PBEsol gives MnCo4Ni [P2/m] a density of states within about 0.2 eV of the Fermi energy of 1.264 states/eV per atom, a near-EF spin polarization of -20.26 % and a largest on-site spin moment of 2.173 μ_B.
HSE06 predicts that RhNiCu3Al5 [P4mm, tetragonal] (-1% biaxial strain in the (100) plane) has a density of states within about 0.2 eV of the Fermi energy of 0.213 states/eV per atom, a strain energy per atom of 0.141 meV atom⁻¹ and an average in-plane stress (tensile positive) of -1.020 GPa.
r2SCAN predicts that HfAu4Ag [C2/m, monoclinic] (remark: doubtful: it relaxed to a cell whose proportions differ from the given one's by over 8%) has a lowest ω_opt(Γ) (< 0 if imaginary) of 64.75 1/cm.
HSE06 gives YbBr2 [Pnnm] (remark: 4f levels left out) a calculated smallest valence-to-conduction band gap at the same k-point of 5.771 eV, a Hill shear modulus of 12.06 GPa, a polycrystalline Young's modulus (Hill) of 30.18 GPa, a Poisson's ratio from the Hill-averaged bulk and shear moduli of 0.252, a polycrystalline longitudinal sound velocity of 2.536 km/s and a shear sound speed (polycrystalline) of 1.461 km/s.
HSE12s gives Pt3Cu4 [R3m, rhombohedral] (+1% biaxial strain in the (0001) plane) a density of states within about 0.2 eV of the Fermi energy of 0.323 states/eV per atom.
AM05 predicts that RuRhCo4 [C2/m] has a magnetization M of 1.3 Bohr magnetons per atom.
r2SCAN predicts that Rh6PdCu [C2/m] (+0.75% biaxial strain in the (001) plane) has a density of states within about 0.4 eV of the Fermi energy of 1.310 states/eV per atom, a strain energy per atom of 1.972 meV atom⁻¹ and an average in-plane stress (tensile positive) of 3.003 GPa.
PBEsol gives AgIn6Sb [P4/mmm, tetragonal] an atomic volume of 24 Å3/atom.